{"formula": "GaFe3Zr2", "sg": "R-3m, #166", "xc": "DFT (PBE)", "net magnetization [Bohr magnetons per atom]": 0.62}
{"formula": "La3YMg2Hf2O12", "sg": "P1", "xc": "DFT (r2SCAN)", "net magnetization [Bohr magnetons per atom]": 0.00}
{"formula": "vacancy-ordered double perovskite PdCs2Br6", "xc": "HSEsol", "ΔHf [eV atom⁻¹]": -1.14}
{"formula": "Sc2ThS4", "sg": "P2/m", "xc": "hybrid DFT (HSE06)", "theoretical energy gap [eV]": 0.00}
{"formula": "Pd2Co2Re", "sg": "I4/mmm, #139", "xc": "DFT (r2SCAN)", "ΔHf [eV atom⁻¹]": 0.10}
{"formula": "rhombohedral GeTe", "xc": "HSEsol", "net magnetization [Bohr magnetons per atom]": 0.00}
{"formula": "SrBiO2Cl", "sg": "Cmcm", "xc": "r²SCAN+rVV10", "mass per unit volume [g/cm3]": 6.19, "E_hull (compound itself excluded from the hull) [meV/atom]": -56, "energy of cohesion [eV atom⁻¹]": 4.60}
{"formula": "Li3Fe2O5", "sg": "C2/m", "xc": "r²SCAN+U", "ΔHf [eV atom⁻¹]": -1.87}